Simulation summary

| Compound | Space group | System | Method | Remark | Result |
|---|---|---|---|---|---|
| luzonite Ga0.75Al0.25As | - | antimony replacing aluminum, ordered phase of the alloy | DD-RSH-CAM | - | E(+2/+1) - E_VBM 0.97 eV; E_CBM - E(+2/+1) 0.92 eV; E(+1/0) - E_VBM 1.35 eV; E_CBM - E(+1/0) 0.54 eV |
| β-gallium oxide | C2/m | oxygen–zirconium complex (O_i–Zr_Ga), global-minimum configuration found for each charge state | r2SCAN meta-GGA | the pair may not be bound; not checked against measurements | E(+2/+1) - E_VBM 0.01 eV; pressure derivative of the (+2/+1) level position above the valence-band maximum -3 meV/GPa; pressure coefficient of the energy separation from the (+2/+1) level up to the CBM 48 meV/GPa |
| m-hafnium oxide | - | tungsten–strontium complex (W_Hf–Sr_Hf), global-minimum configuration found for each charge state | HSE06 hybrid DFT | not checked against measurements | E(0/-1) - E_VBM 3.35 eV; pressure derivative of the (0/-1) level position above the valence-band maximum 0 meV/GPa; pressure coefficient of the energy separation from the (0/-1) level up to the CBM 0 meV/GPa |
| rutile tin dioxide | P4_2/mnm | iridium replacing tin, total magnetic moment 1 μB for q = +2 and 2 μB for q = +1 | DD-r2SCAN | - | E(+2/+1) - E_VBM 0.58 eV; E_CBM - E(+2/+1) 3.40 eV |
| rhombohedral LaAlO3 | R-3c | In on Al's site | HSE06 hybrid DFT | r2SCAN misplaces the host's 4f levels; the host's gap may be too narrow | E(+1/0) - E_VBM 0.21 eV; E_CBM - E(+1/0) 5.27 eV |
| HfZrO4 | Pc | interstitial O, net spin 1 μB at charge +1 and 0 μB at charge 0 | HISS | one charge is never the lowest (negative U); this method missed its lab check | E(+1/0) - E_VBM 1.26 eV; E_CBM - E(+1/0) 5.24 eV |
| w-aluminum nitride | - | vacancy–zinc complex (V_Al–Zn_Al), global-minimum configuration found for each charge state | HSE06 hybrid DFT | the spin is unsure; the pair may not be bound; its two charges lie on unlike sites or axes; not checked against measurements | E(-1/-2) - E_VBM 2.29 eV; pressure derivative of the (-1/-2) level position above the valence-band maximum 5 meV/GPa; pressure coefficient of the energy separation from the (-1/-2) level up to the CBM 39 meV/GPa |
| BN | F-43m | Cr on B's site, net spin 4 μB at charge -1 and 5 μB at charge -2 | r2SCAN meta-GGA | this method missed its lab check | E(-1/-2) - E_VBM 4.99 eV; E_CBM - E(-1/-2) 0.01 eV |